Crystal; Symmetry; Case; Method; Remark; Result; observed
Cl1 Cs1 H1 O1 Rb1; P1, No. 1; (001) in-plane biaxial strain of +0.75%; GAM; without LO-TO splitting; top zone-centre optical mode 3864 cm^-1; -
Cu1 Ga6 La1; P4/mmm, No. 123; -; PBEsol; -; "mean density of states in a window of roughly ±0.2 eV centred on EF 0.222 states/eV per atom; G_VRH 46.12 GPa; isotropic Young's modulus in the Voigt–Reuss–Hill (VRH) scheme 117.0 GPa; elastic modulus C11 128.8 GPa; elastic modulus C12 59.08 GPa; elastic modulus C13 54.59 GPa"; -
Bi1 S6 Sb2 Sc1; R3m, No. 160; -; SevenNet-l3i5+D3(BJ) (machine-learned potential); -; "elastic modulus C44 18.48 GPa; Poisson's ratio (Hill) 0.288"; -
Pb7 S3 Se4; R3m, No. 160; -; LDA; -; theoretical band gap Eg 0.0 eV; -
Al1 As2 Ga1 In2 Sb2; Pm, No. 6; -; LDA; -; mean atomic volume 28 Å3/atom; -
Cu3 Li1; Pmm2, No. 25; -; r2SCAN; doubtful; ⟨vF⟩ 8.250 10⁵ m/s; -
CdAl3N; Pm-3m; on the lattice of CdSc3N; PBEsol; without LO-TO splitting; top zone-centre optical mode 184 cm^-1; -
Fe3 Ir3 Nb2 Ni3 V1; P-1, No. 2; -; PBEsol; doubtful; "VFeIrNi–NbFeIrNi mixing energy (Pmmm endmembers as reference) 10.30 meV per atom; Poisson's ratio (Hill) 0.277; polycrystalline longitudinal sound velocity 5.844 km s⁻¹; polycrystalline shear wave velocity 3.247 km s⁻¹; Debye temperature from elastic constants 462.0 K"; -
Ba6Se3TeS2; C2/m; -1% biaxial strain in the (001) plane; HSE06; -; theoretical Eg (direct) 2.650 eV; -
Cs1 S3 Si1; P-1, No. 2; uniaxial strain ε = +0.75% along [100]; WC; -; theoretical band gap Eg 2.2 eV; -
Ir1 P1 Se1; Pmn2_1, No. 31; -; r2SCAN-L; -; mean atomic volume 17 Å3/atom; -
BaCaLa2Au; P4/mmm; -; r2SCAN; -; E_form -0.2 eV atom⁻¹; -
Hf1 La1 Mg6; P4/mmm, No. 123; -; PET-OMat-S (machine-learned potential); without LO-TO splitting; top zone-centre optical mode 256 cm^-1; -
Ag3 Mg5; Cmmm, No. 65; -; rev-vdW-DF2; -; mean density of states in a window of roughly ±0.2 eV centred on EF 0.284 states/eV per atom; -
B1 Fe1; Cmcm, No. 63; -; r2SCAN+rVV10; -; net magnetic moment μ 1.0 μ_B/atom; B1 Fe1 (Pnma): saturation moment per atom = 0.56 μB (extrapolated to 0 K)
Al3 Cu1 Ru2; P4/mmm, No. 123; -; PET-OMat-S (machine-learned potential); -; mean atomic volume 14 Å3/atom; -
W4S5Se3; P3m1; -; rVV10; without LO-TO splitting; top zone-centre optical mode 409 cm^-1; -
Rh1 Sn2; Fm-3m, No. 225; (001) plane strained biaxially by +2%, remaining dimensions unchanged; r2SCAN; -; theoretical band gap Eg 0.0 eV; unstrained Rh1 Sn2 (C16, I4/mcm): band gap = 0 eV (a metal, no gap)
Ni1 V5; Cmmm, No. 65; under 4.5 GPa pressure; PET-OMat-S (machine-learned potential); without LO-TO splitting; top zone-centre optical mode 303 cm^-1; -
Cd1 Pt3; Pm-3m, No. 221; (001) plane strained biaxially by +1.6%, remaining dimensions unchanged; GAM; without LO-TO splitting; top zone-centre optical mode 178 cm^-1; -
F6 Sc1 Zr1; Fm-3m, No. 225; -; r2SCAN; -; "lattice parameter along the a axis 8.247 angstrom; calculated density 2.962 g/cm3; average distance from each atom to its closest neighbor 2.054 angstrom"; -
As4 Ca2 Hf1 Zr1; P2/m, No. 10; -; PET-OMat-S (machine-learned potential); -; bulk modulus 72 GPa; -
Rb3K3OTe2; Fmm2; -; HSE06; -; theoretical band gap Eg 2.1 eV; -
BaGeAs2O8; C2/m; -; PBEsol; -; lowest ω_opt(Γ) (< 0 if imaginary) 53.60 cm^-1; -
TiCu2; P6/mmm; -; EAM (force field); -; mean atomic volume 14 Å3/atom; -
TiSi3C4; P3m1; -; r2SCAN; -; mh* (harmonic average over directions) 0.700 m_e; -
Mo3 Nb5; P4/mmm, No. 123; under 3 GPa pressure; mBEEF; -; mean density of states in a window of roughly ±0.2 eV centred on EF 0.690 states/eV per atom; -
C1 La2 Rh1; Immm, No. 71; -; PBEsol; -; "mean density of states in a window of roughly ±0.2 eV centred on EF 0.843 states/eV per atom; ⟨vF⟩ 3.202 10⁵ m/s; G_VRH 20.70 GPa; isotropic Young's modulus in the Voigt–Reuss–Hill (VRH) scheme 54.47 GPa; orientationally averaged unscreened plasma frequency 3.471 eV; ⟨ρλ⟩ (orientational average) 15.88 10⁻¹⁶ Ω m²"; -
Cd2Hg2ZnSe5; R3m; +1.2% biaxial strain in the (10-10) plane; r2SCAN; -; (10-10) out-of-plane strain -1.311 %; -
Y2ScInN4; Pmmm; at 2.5 GPa; r2SCAN; -; "lattice parameter along the a axis 3.361 angstrom; b-axis length 4.718 angstrom; unit-cell edge length c 6.699 angstrom; calculated density 6.152 g/cm3; average distance from each atom to its closest neighbor 2.341 angstrom; d_min(In–first shell) 2.359 angstrom"; -
Co2 Ga1 La1; R-3m, No. 166; -; MACE-MPA-0 (machine-learned potential); "doubtful: it relaxed to a cell whose proportions differ from the given one's by over 8%; without LO-TO splitting"; top zone-centre optical mode 247 cm^-1; -
Nb3W5; Pmm2; -; r2SCAN; -; E_form 0.1 eV atom⁻¹; -